Calculated properties

crystal & space group & system & functional & remark & result \\
\hline
α-cristobalite SiO2(101) with 4.9 single silanols per nm² & - & band of the O-H stretch of weakly hydrogen-bonded OH bonded to Si (the higher in wavenumber of 2 such; 2 modes per cell) at the reacting site before the step O-H* + SiH2I2 → O-SiH2I* + HI, 1.6 nm² cell & PBEsol & not checked against measurements & out-of-plane IR intensity per cell 3.4 km/mol \\
HCO adsorbed on Ru(10-15) precovered with 1.2 dmbd per nm² & - & 1.69 nm² cell, dmbd: 2,3-dimethylbutadiene & rev-vdW-DF2 & this method missed its lab check on clean surfaces & formation energy taking CH$_4$(g), H$_2$O(g) and H$_2$(g) as reference states 0.58 eV \\
bare Ir(111) & - & band of the rock of CH3 bonded to C (the 3rd highest in wavenumber of 3 such; 4 modes per cell) at the reacting site before the step ZnEt* → Zn* + Et* (earlier: ZnEt2 dissociates at its bond to Et), 1.0 nm² cell & r2SCAN+rVV10 & such values missed their lab check in r2SCAN+rVV10; noisy force constants & harmonic vibrational frequency of the band's lowest mode 906 cm^-1; highest harmonic normal-mode frequency within the band 947 cm^-1 \\
TaN & No. 187 & vacancy-assisted indium migration, substitutional on the N site, paired with V_N & PBEsol on r2SCAN geometries & not checked against measurements; a structure wasn't relaxed in its final electronic state; activation energies built on it missed their lab check & migration barrier within the (001) plane 3.86 eV; E$_m$ (3D), upper bound 4.77 eV; peak energy of the highest impurity–vacancy exchange step, measured from the most strongly bound impurity–vacancy pair 2.45 eV \\
a-InGaZnO$_4$ cooled at a rate of 270 × 10¹² K/s & - & O atom (neighbours Ga at 1.82 Å (which has 4 O), Ga at 1.88 Å (4 O), In at 2.28 Å (6 O); 2.59 Å from the defect) at an O vacancy (charge 0; the missing O was bonded to 2 In and 1 Ga; nearest metals In at 1.7 Å, In at 2.1 Å, Ga at 2.4 Å, Ga at 3.1 Å and Ga at 3.4 Å) & LAK with a full core hole on r2SCAN geometries & such values missed their lab check; a learned potential made the glass; the structure isn't a minimum in HSE06 & O K-edge absorption onset shift relative to the same atom without the defect -0.26 eV; shift in the center of gravity of the O K-edge absorption relative to the same atom without the defect -0.23 eV \\
outward diffusion of B at the Si-terminated C49-TiSi2(021) surface & - & axes a < c < b, 1.2 B atoms/nm², from its most stable site 2.37 to 4.73 Å deep to that up to 2.37 Å deep & rev-vdW-DF2 & not checked against measurements; the real surface would probably be partly covered by its own adatoms; a host atom moved far off its site; the saddle leads to a state with a displaced host atom & overall energy barrier without zero-point correction 1.21 eV; ZPE correction to the activation energy -0.02 eV; rate prefactor ν at 300 °C 6.9e+12 s⁻¹ \\
IrO$_2$ & No. 136 & Zn impurity, rich limits from the elemental reference phases or the onset of spontaneous vacancy formation, neglecting secondary compound phases & r2SCAN & not checked against measurements; this route is in doubt & Q$_{int}$ (equilibrium, Ir-rich, from the most stable site) 2.83 eV; Q$_{int}$ (equilibrium, O-rich, from the most stable site) 5.69 eV \\
Cd-substituted 4H-SiC (P63mc, 2.78% of Si atoms replaced, dopant density 1.3×10²¹ cm⁻³) & - & dopants: neutral and periodic, site: hexagonal, neighbors: 4 C, lattice: undoped r2SCAN, site symmetry: 3m, SOC: off & TASK on r2SCAN geometries & not checked against measurements; another form is close in energy, and other methods may prefer it; the valence band edge is ill-defined & ΔE$_{VBM}$ (doped − undoped, lowest sublevel, maj. spin) -0.236 eV; spectral weight of the lowest majority-spin VBM-derived level 60 %; shift of the second-lowest majority-spin VBM-derived level upon doping 0.355 eV; spectral weight of the next-to-lowest majority-spin level formed by the splitting of the top of the valence band 35 % \\
gaseous Mn(MeCp) & - & name: (methylcyclopentadienyl)manganese & G0W0@ωB97X-D3(BJ)//ωB97X-D3(BJ) & not checked against measurements & IE of occupied level 25, numbered from the top with degenerate levels merged 23.8 eV; IE of occupied level 26, numbered from the top with degenerate levels merged 26.8 eV \\
the aqueous cleavage of the Si-N bond of SiCl(OH)2-NHSiH3 (a cluster model of nitride with leftover Cl) by HF with H3PO4 & - & 3 further explicit waters, etchant at 1 mol/L, its parts already together, associative path & r2SCAN-D4/SMD//B3LYP-D4 & this method missed its lab check; the change with temperature is unreliable; ωB97M-V's Si-N barriers are far below those from measured etch rates & log10(k$_{Eyring}$/s⁻¹) per bond at 80 °C with 1 mol/L pre-associated etchant 4.5; log10(k$_{Eyring}$/s⁻¹) per bond at 160 °C with 1 mol/L pre-associated etchant 4.1 \\
ferroelectric o-phase (Pca21) ZrO$_2$ (001) layer between two grounded Ti-terminated TiN (111) contacts & - & 8 cation planes thick, rock-salt TiN strained to fit the film, abrupt single-domain model, polarization counted from cubic fluorite, with 1/2 N added for each outermost cation at its top interface, polarized away from the top interface, planes counted from the interface that the polarization points away from & r2SCAN+rVV10 & not checked against measurements & local density of states at the Fermi energy in cation plane 7 0.096 per eV per cation; local density of states at the Fermi energy in cation plane 8 0.34 per eV per cation \\
the reaction W((CH3)3CN)2(N(CH3)2)2* → W((CH3)3CN)2(N(CH3)2)* + N(CH3)2* on Si-terminated tetragonal WSi2(112) & - & - & harmonic transition-state theory on rev-vdW-DF2 & this method missed its lab check on barriers; the saddle has no imaginary mode on a rigid slab; the surface itself rearranges; the barrier may be too low, as DFT didn't follow the whole path & log10(k$_f$/s⁻¹) at 200 °C 9.9; log10(k$_f$/s⁻¹) at 300 °C 10.5; log10(k$_f$/s⁻¹) at 400 °C 10.9; log10 of the reverse reaction rate per site in s⁻¹ at unit coverages and 300 °C -1.2 \\
amorphous In-Ga-Zn oxide (In:Ga:Zn = 2:1:3) & - & O atom (bonded to 2 In and 1 Ga; 2.47 Å from the defect) at an O vacancy holding two H (charge 0; as two H on metals; the missing O was bonded to 3 In and 1 Zn; nearest metals In at 2.0 Å, Zn at 2.3 Å, In at 2.5 Å, In at 2.5 Å and Zn at 2.6 Å) & r2SCAN & such values missed their lab check; a learned potential made the glass & ¹⁷O quadrupole coupling C_Q (eQV_zz/h) 4.63 MHz; η$_Q$ 0.43 \\
second intermediate in the aqueous cleavage of the Si-O bond of SiF-O at a corner of the prism Si6O9, on the edge between its two triangles, whose other corners bear H (a cluster model of SiO2) by water & - & 3 further explicit waters, in pure water, associative path; at this point: adduct & ωB97M-V/SMD//B3LYP-D4 & - & Si-O WBO (bond to leaving group) 0.64; central Si atomic charge (IAO) 1.91 e; intrinsic atomic orbital (IAO) charge of the departing oxygen -1.01 e \\
amorphous ternary oxide containing gallium and zinc in a mole ratio of 2 to 1 & - & Zn atom (bonded to 4 O; 3.18 Å from the defect) at interstitial H (charge -1; as H on metal; nearest metals Zn at 1.6 Å, Ga at 1.8 Å, Ga at 2.9 Å, Zn at 3.1 Å and Zn at 3.2 Å) & HSE06 on r2SCAN geometries & such values missed their lab check; a learned potential made the glass; usually not the lowest form at this charge & ⁶⁷Zn quadrupolar coupling constant C_Q -26.6 MHz \\
aqueous Si(OSiH$_3$)F$_2$-OSiH$_3$ + F⁻ reaction (Si–O cleavage, SiO$_2$ cluster model) & - & 4 added explicit waters, c(etchant) = 1 mol/L, along the associative path & ωB97M-V/SMD//B3LYP-D4 & this method missed its lab check; the change with temperature is unreliable & ΔG‡(80 °C, largest rise from reactants or any earlier minimum) 52.4 kJ mol⁻¹; log10 of the Eyring rate constant per bond (s⁻¹) at 80 °C and 1 M etchant 5.1 \\
Si(100)-(2×1), with one H on each dimer atom & - & band of the C-H stretch of CH bonded to two C (2 modes per cell) at the reacting site after the step Si-H* + Ir(acac)3 → Si-Ir(acac)2* + Hacac, 1.2 nm² cell & rev-vdW-DF2 & not checked against measurements; the product may have lower forms & out-of-plane IR intensity per cell 2.7 km/mol \\
reaction AlH(iPr-amd)* → Al(iPr-amd)* + H* on Co(0001) & - & iPr-amd: N,N'-diisopropylacetamidinate & r2SCAN+rVV10//rev-vdW-DF2 & this method puts whole depositions too far uphill; its magnetic state may differ from rev-vdW-DF2's & energy of reaction with all species adsorbed separately -1.18 eV \\
hexagonal La$_2$O$_3$ & - & aluminum substitutional on lanthanum adjacent to an aluminum substitutional on lanthanum, charge +1, spin 1/2, about C1 symmetry, nucleus: La with 7 O at 2.31 to 2.75 Å, 2.75 Å from the atom with the most spin & DD-PBE0 on HSE06 geometries & - & net spin within the atom's Voronoi cell 0.009 electrons \\
defect complex of C_O and H near the interface of amorphous HfO$_2$ on amorphous InGaZnO$_4$ & - & within non-crystalline InGaZnO$_4$, 0.9 Å from interface no. 1 & HISS & one site in one model; one charge is only metastable; the glass itself may hold the carrier; includes a wider rearrangement of the stack; the same calculation in HSE06 missed its lab check & ε(+1/0) − E$_{VBM}$, a-InGaZnO$_4$ 4.31 eV \\
amorphous Ta$_4$N$_5$ with one added Pt atom & - & optimized from starting points in the largest free-volume pockets, avg. over sites & RPBE on r2SCAN geometries & the same calculation in r2SCAN missed its lab check; a learned potential made the glass; other atoms move most in some hops; an estimate, as the glass settled further at some sites; some hops end in hardly any well; single hops understate the barrier to diffusion & saddle-point energy of the lowest-barrier hop relative to bulk Pt 1.99 eV \\
bare Al(111) & - & surface Al atom (bonded to 10 Al, and to Zn of the adsorbate; 2.3 Å below the adsorbate-free surface's top heavy atom) beside the adsorbed product of the step ZnEt* → Zn* + Et* (earlier: ZnEt2 dissociates at its bond to Et), coverage 0.91 per nm² & RPBE ΔSCF on r2SCAN+rVV10 geometries & its lab check passed, but had no case like this; the product may have lower forms & Al 2p3/2 core-level binding energy (CLBE, Fermi-level reference, aligned to one measured peak) 72.63 eV; E$_B$(Al 2p3/2) − E$_B$(substrate Al 2p3/2) -0.02 eV \\
MgO & Fm-3m & B on Mg's site next to Ga on Mg's site, charge 0, Cs symmetry & PBEsol at r2SCAN's lattice & - & mean separation of the defect's boron atom from 2 neighbouring oxygen atoms 1.384 Å \\
RuAl(110) with 4.0 F per nm² on the terrace & - & etch step *RuF3 + *F → RuF4(g) (the Ru is an adatom, and takes F from the terrace), 1.00 nm² surface cell & transition-state theory on rev-vdW-DF2//r2SCAN+rVV10 & not checked against measurements; its electronic state is in doubt; r2SCAN+rVV10's magnetism here may be an artefact; the products lie above the transition state & log10 k for crossing the barrier at 25 °C (k in s⁻¹) -5.5; log10 k for crossing the barrier at 250 °C (k in s⁻¹) 2.3; log10 k for crossing the barrier at 600 °C (k in s⁻¹) 6.5 \\